rev-vdW-DF2//r2SCAN+rVV10 predicts that the reaction O-[C3H9Si]* + Ni(dmap)2 → O-Ni(dmap)* + [C3H9Si]dmap (Ni(dmap)2 = bis(1-dimethylamino-2-propoxo)nickel) at a full inhibitor layer of (dimethylamino)trimethylsilane (bound by SiMe3(NMe2) + H* → SiC3H9* + C2H7N; 0.7 per nm²) on methylated a-SiO2 representing SiOCH, with surface densities of 2.8 nm⁻² for Si-CH3 and 1.4 nm⁻² for OH (cell footprint 1.45 nm²) (remark: not checked against measurements; one patch of a glass that a learned potential made; the slab may have a lower form) has a reaction energy from the separated reactants to the adsorbed products of 0.29 eV.
optB88-vdW//r2SCAN+rVV10 predicts that the reaction Ru(CO)3(tmm·H)* + H2 → Ru(CO)2(tmm·H)(H2)* + CO on amorphous MoO3 with 4.1 OH per nm² (a model of molybdenum's native oxide), carrying the product of O-H* + Ru(tmm)(CO)3 → O-Ru(CO)3(tmm·H)* (cell footprint 1.46 nm²) (remark: not checked against measurements; one patch of a glass that a learned potential made; the ligand could probably leave far faster unaided) has a ΔE‡ (from the adsorbed state) of 1.49 eV and an apparent activation energy relative to the separated reactants of 1.27 eV.
ωB97M-V//r2SCAN+rVV10 predicts that MoO2Cl2 adsorbed on a full inhibitor layer of butanethiol (bound by BuSH + F* → C4H9S* + HF; 4.2 per nm²), less one molecule per cell, on amorphous HfO2 surface with 6.7 F atoms per nm² (cell footprint 1.19 nm²) (remark: not checked against measurements; one patch of a glass that a learned potential made; the slab has a lower form) has an adsorption energy of the intact molecule, negative when bound of -1.09 eV.
r2SCAN+rVV10 gives the reaction [C6H5O3P]H* + MoCl5 → [C6H5O3P]MoCl4* + HCl at a full inhibitor layer of phenylphosphonic acid (bound by PhPO3H2 + OH* → PC6H6O3* + H2O; 3.6 per nm²) on amorphous Al2O3 with 7.2 OH per 100 Å² of surface (cell footprint 1.11 nm²) (remark: not checked against measurements; a chelated product may be lower; one patch of a glass that a learned potential made; the slab has a lower form) a ΔE_rxn (separated reactants → separated products) of 0.46 eV.